Simulation summary

According to r²SCAN+U, a statistically disordered mixed crystal of Ni0.75Fe0.25Ta2O6 (P42/mnm) has a site-averaged size of the atomic-sphere spin moment on nickel of 1.71 Bohr magnetons and a site-averaged size of the atomic-sphere spin moment on iron of 3.47 Bohr magnetons.

At the r²SCAN+rVV10 with HSE06 band edges level, antisite antimony on the copper sublattice in chalcostibite CuSbS2 (Pnma) (remark: further charges may be stable) shows a zero-phonon line (ZPL) for hole capture at q = 0 of 0.92 eV, a lattice reorganization energy λ (h⁺ capture, initial q = 0) of 0.20 eV, an avg. phonon energy (h⁺ capture at q = 0) of 22 meV, a lower bound on the HR factor for hole capture at charge 0 of 9.1, a classical activation energy for non-radiative capture of a hole by the defect with charge 0 of 0.67 eV and an emission maximum assuming radiative hole capture by a center of charge 0 of 0.73 eV.